Computed values

W(110), with half a layer of O in threefold hollows (2×1), surface W atom (bonded to O and 10 W, and to O of the adsorbate; 1.0 Å below the adsorbate-free surface's top heavy atom; one of 2 alike) beside the adsorbed product of the step MoO2Cl2 → MoO2Cl* + Cl*, coverage 0.88 per nm²
functional: r2SCAN on r2SCAN+rVV10 geometries
remark: the product may have lower forms
Bader charge of W (ground state): 0.70 e
Bader charge of W (with the core hole, counting its charge): 0.16 e
range of the initial-state W 4f7/2 shifts over the like atoms (highest less lowest): 0.09 eV